Calculated properties

Calculations on strontium molybdate in I4₁/amd with PBEsol (remark: doubtful: two programs disagree under PBEsol) yield a hole mass (harmonic mean over directions) of 9.143 m_e. With mBEEF, we obtain for LuZn₂ in P6/mmm a density of states within about 0.2 eV of the Fermi level of 0.531 states/eV per atom and a mean Fermi velocity of 6.546 10⁵ m/s.